DFT results

Calculations on gaseous Zr(NH2)(NMe2) (name: amido(dimethylamido)zirconium) with binary-encounter-Bethe (BEB) theory on Hartree-Fock orbitals with an ωB97M-V threshold (remark: not checked against measurements; its ionization threshold is unsure; Hartree-Fock's electronic state may differ from DFT's; a ground state's spin is unsure; spin-contaminated) yield a total electron-impact ionization cross section at 50 eV of 15.4 Å², a total electron-impact ionization cross section at 70 eV of 15.9 Å², a total electron-impact ionization cross section at 100 eV of 15.3 Å², a total electron-impact ionization cross section at 200 eV of 12.0 Å², a total electron-impact ionization cross section at 500 eV of 6.99 Å² and a total electron-impact ionization cross section at 1000 eV of 4.23 Å².

Calculations on the removal of one surface atom as CuH(g) on clean Cu(110) surface after uptake of 2.8 H atoms/nm² (surface area of 0.72 nm² per cell) with rev-vdW-DF2//r2SCAN+rVV10 (remark: not checked against measurements; an upper bound) yield a removal energy (at the easiest site found, with any ligands taken from the surface) of 3.38 eV.

With r²SCAN, we obtain for N_i in wurtzite gallium nitride (charge +1, Cs symmetry, local vibrational mode: the 2nd highest of 2, in a phonon gap) (remark: its lab check passed, but had no case like this) a harmonic wavenumber of 407 cm-1, a harmonic wavenumber (¹⁵N in place of ¹⁴N at the defect's N) of 401 cm-1 and a harmonic wavenumber (¹⁵N in place of ¹⁴N at an N 1.26 Å from the defect's N) of 401 cm-1.

With HSE06 on r2SCAN geometries, we obtain for an O atom (bonded to 3 Ga at 1.88 to 1.92 Å) in amorphous indium gallium oxide with an atomic In:Ga ratio of 1:2 (non-defective cell, melt-quench realization 2) (remark: such values missed their lab check; a learned potential made the glass) a quadrupole coupling C_Q of ¹⁷O of 6.27 MHz.

Calculations on a 4-atom Au cluster on clean beta-phase Si3N4(0001) (lowest-energy structure lying parallel to the surface) with r2SCAN+rVV10 (remark: the surface is metastable, as it has a lower form; the flat form isn't level) yield a shortest Au-Au distance within the cluster of 2.65 Å, a shortest distance to a surface N atom of 2.10 Å, a net Bader charge on the cluster of -0.80 e, a net Hirshfeld spin moment on the cluster of 0.0 μB and an adhesion energy against the free cluster frozen in this shape (positive if bound) of 9.02 eV.

With RPBE ΔSCF on r2SCAN+rVV10 geometries, we obtain for a surface Si atom (bonded to 3 Co and 3 Si, and to N of the adsorbate; 0.1 Å below the adsorbate-free surface's top heavy atom) beside intact adsorbed MeNH2 on clean Si-Co-Si trilayer-terminated CoSi2(111) (at a coverage of 0.91/nm²) (remark: its lab check passed, but had no case like this) a core-level Si 2p3/2 binding energy (from the Fermi level, calibrated to one measured line) of 99.58 eV and a core-level Si 2p3/2 binding-energy shift (relative to the substrate's own line) of 0.09 eV.

Calculations on Pb_Mg in B1 magnesium oxide (ground-state configuration in each charge state) with HSE06 (remark: not checked against measurements) yield a relaxation volume (charge +2, Fermi level at the valence band top) of 12.9 Å³, a relaxation volume (charge +2, Fermi level at the conduction band bottom) of 33.6 Å³, a slope of the formation energy with tensile biaxial strain in the (001) plane (charge +2, Fermi level at the valence band top) of -183 meV/% and a slope of the formation energy with tensile strain under uniaxial stress along [110] (charge +2, Fermi level at the valence band top) of -87 meV/%.

Calculations on L21 Cu2TiAl (r2SCAN-optimized geometry) with LAK yield a ballistic conductance per area (across the (001) plane) of 0.599 ×10¹⁵ S/m², a ballistic conductance per area (across the (110) plane) of 0.643 ×10¹⁵ S/m² and a ballistic conductance per area (across the (111) plane) of 0.688 ×10¹⁵ S/m².

Calculations on the reactant complex of the gas-phase abstraction ScCl3 + H → ScCl2 + HCl (doublet) with PBE0-D3(BJ)//ωB97X-D3(BJ) (remark: not checked against measurements) yield an enthalpy at 298 K relative to the separated reactants of -21.1 kJ/mol.

Calculations on CH2CHCHCH2-covered Mo(110) (in-plane cell area 1.12 nm²) with rev-vdW-DF2 yield a mean adsorption energy per adsorbate (negative if bound) (0.9 per nm²) of -2.90 eV, a mean adsorption energy per adsorbate (negative if bound) (1.8 per nm²) of -2.86 eV, a mean adsorption energy per adsorbate (negative if bound) (2.7 per nm²) of -2.76 eV and a mean adsorption energy per adsorbate (negative if bound) (3.6 per nm²) of -2.56 eV.

With r2SCAN with HSE06 band edges, we obtain for C_Sc in cubic scandium oxide in Ia-3, cubic (at the 24d position, 6 × O at ⟨d⟩ = 2.12 Å) (remark: this method missed its lab check) a highest stable charge of 1 e and a lowest stable charge of -1 e.

Calculations on the sublimation Ga2(C6H12NO)2(Me)4(s) → Ga2(C6H12NO)2(Me)4(g) (C6H12NO has SMILES CC([O-])=NC(C)(C)C) (molecular crystal, space group P-1, hypothetical packing copied from the Al analogue) with rev-vdW-DF2 (remark: this method missed its lab check on differences between like compounds; probably too high, as the crystal has no thermal expansion or disorder; a free molecule has an imaginary mode) yield a sublimation entropy at 298 K and 1 bar of 259 J/(mol K).